DFT results

[PBEsol ΔSCF on r2SCAN+rVV10 geometries] pristine Pd(111), surface Pd atom (bonded to 9 Pd, and to C of the adsorbate; 0.1 Å above the adsorbate-free surface's top heavy atom; one of 5 alike) beside reacted W(CO)6 (split into C5O5W (on Pd) and CO (on Pd)), areal coverage of 0.95 per square nanometer (remark: its lab check passed, but had no case like this; other products may be lower): BE(Pd 3d5/2) relative to the Fermi edge with single-line experimental calibration = 335.42 eV, XPS chemical shift of Pd 3d5/2 from the substrate component = 0.34 eV